* KFePO4 (P21/c): r2SCAN+U density-of-states mass of conduction electrons 2.8 m_0, conduction-band effective DOS at 300 K 1.2e+20 cm^-3, energy separation to the next conduction band of the same spin 0.00 eV, energy of the opposite-spin conduction band minimum above the CBM 0.08 eV, DOS effective mass m*_DOS (holes) 12 m_0, effective density of states for holes at T = 300 K 1e+21 cm^-3